Simulation summary

[r2SCAN meta-GGA] V2CoPd (P4/mmm), Cd substituting for Pd, 1 in 8: density of states N(E) averaged over approximately EF ± 0.4 eV = 0.980 states/eV per atom
[OFR2] β1-potassium hexafluorouranate(IV), H_i[0], 27-atom supercell, referenced to the pure elements (remark: doubtful: it includes the strain energy of another functional's geometry): energy of formation = 1.6 eV
[DFT (PBEsol)] Ca3Pt2Ge3 (P21/m, No. 11), Vac_Ge[0] (9-fold site), 32-atom supercell: density of states N(E) averaged over approximately EF ± 0.4 eV = 0.505 states/eV per atom
[DFT (PBEsol)] CaCoNiSi2 (I-4m2, No. 119): C33 = 190.2 GPa, C44 = 86.33 GPa, VRH Poisson's ratio = 0.271, longitudinal sound speed in the polycrystalline material = 6.488 km/s, vt (polycrystal) = 3.639 km/s, Debye temperature ΘD from the average sound velocity = 492.8 K
[HSE12s] La9Al3N2 (P-3m1, No. 164), Cd_Al (site 2 of 2), 1 in every 6 substituted: density of states N(E) averaged over approximately EF ± 0.4 eV = 0.686 states/eV per atom
[r2SCAN meta-GGA] TiNiGe (P4/nmm, No. 129): density of states N(E) averaged over approximately EF ± 0.4 eV = 0.535 states/eV per atom
[r2SCAN meta-GGA] ordered Hg0.125Zn0.875Se0.125Te0.875 (Pm, No. 6), Bi_Te (site 3 of 7), 1 in every 14 substituted: substitution energy = 1.6 eV
[PET-MAD-S 1.6 (machine-learned potential)] Na2Pb2S3 (C2/m, No. 12): Hill-averaged shear modulus GH = 13.71 GPa, VRH Young's modulus = 34.74 GPa, VRH Poisson's ratio = 0.267, longitudinal sound speed in the polycrystalline material = 3.075 km/s, vt (polycrystal) = 1.733 km/s, Debye temperature ΘD from the average sound velocity = 187.0 K
[DFT (PBEsol)] Sr2TiO3F2 (P4/nmm): softest optical mode frequency at q = 0 (negative if unstable) = 51.11 1/cm
[HSE06 hybrid DFT] In4Ga3AlSe8 (P-42m), Zn substituting for In, 1 in 8 (remark: doubtful: it includes the strain energy of another functional's geometry): substitution energy = 0.5 eV
[rMS-RPBEl] TaRu3B (Pm-3m, No. 221), Nb_Ta, 1 in every 8 substituted: density of states N(E) averaged over approximately EF ± 0.4 eV = 0.291 states/eV per atom
[rev-vdW-DF2] ordered ScHf1.5Zr1.5N4 (Fmmm, No. 69) (remark: doubtful: it includes the strain energy of another functional's geometry): mixing energy relative to ScZr3N4 and ScHf3N4 in the Pm-3m structure = -1.113 meV per atom